Calculations on a fully strained (unrelaxed in-plane) epitaxial Cu layer on Au(100) with r²SCAN+rVV10 yield a film strain from lattice mismatch, own FCC (100) reference (+ = tensile, − = compressive) of 15.2 % and an in-plane misfit strain with respect to bcc (100) of the same atomic volume (positive in tension) of 2.6 %.

With r²SCAN+rVV10, we obtain for a fully strained (unrelaxed in-plane) epitaxial Ir layer on Mo(100) a film strain from lattice mismatch, own FCC (100) reference (+ = tensile, − = compressive) of 15.9 % and an in-plane misfit strain with respect to bcc (100) of the same atomic volume (positive in tension) of 3.3 %.

Calculations on a fully strained (unrelaxed in-plane) epitaxial Ti layer on Al(110) with r²SCAN+rVV10 yield an in-plane misfit strain with respect to fcc (110) of the same atomic volume (positive in tension) of -2.6 %.

Calculations on a fully strained (unrelaxed in-plane) epitaxial Os layer on Ni(111) with r²SCAN+rVV10 yield a biaxial misfit strain relative to the film's own hcp (0001) plane (tensile positive) of -10.3 %.

Calculations on a fully strained (unrelaxed in-plane) epitaxial V layer on Al(110) with r²SCAN+rVV10 yield an in-plane misfit strain with respect to fcc (110) of the same atomic volume (positive in tension) of 6.4 %.

With r²SCAN+rVV10, we obtain for a fully strained (unrelaxed in-plane) epitaxial Cu layer on Ag(111) a film strain from lattice mismatch, own FCC (111) reference (+ = tensile, − = compressive) of 14.5 %.

Calculations on a fully strained (unrelaxed in-plane) epitaxial Pt layer on Al(110) with r²SCAN+rVV10 yield a film strain from lattice mismatch, own FCC (110) reference (+ = tensile, − = compressive) of 1.6 %.

Calculations on a fully strained (unrelaxed in-plane) epitaxial Zn layer on Pd(110) with r²SCAN+rVV10 yield an in-plane misfit strain with respect to fcc (110) of the same atomic volume (positive in tension) of 1.2 %.

Calculations on a fully strained (unrelaxed in-plane) epitaxial Pd layer on Mg(0001) with r²SCAN+rVV10 yield a film strain from lattice mismatch, own FCC (111) reference (+ = tensile, − = compressive) of 15.5 %.

Calculations on pseudomorphic Zr on bare TaC(100) with r²SCAN+rVV10 yield an in-plane misfit strain with respect to fcc (100) of the same atomic volume (positive in tension) of -1.7 %.

With r²SCAN+rVV10, we obtain for pseudomorphic Zr on monolayer WS2 a biaxial misfit strain relative to the film's own hcp (0001) plane (tensile positive) of -2.0 %.

With r²SCAN+rVV10, we obtain for a fully strained (unrelaxed in-plane) epitaxial Ag layer on Pd(100) a film strain from lattice mismatch, own FCC (100) reference (+ = tensile, − = compressive) of -4.6 %.